Task: estimate the r²SCAN result for La3N4H3 [I4mm].
Answer: E_form -1.01 eV atom⁻¹

Q: What does r²SCAN give for Ni5Si3 [Pmmn]?
A: The E_form is -0.48 eV atom⁻¹.

Task: estimate the r²SCAN result for Ti3Au2C2 [R-3m].
Answer: E_form -0.78 eV atom⁻¹

Task: estimate the r²SCAN+rVV10 result for Sb4Te [P3m1].
Answer: E_form -0.01 eV atom⁻¹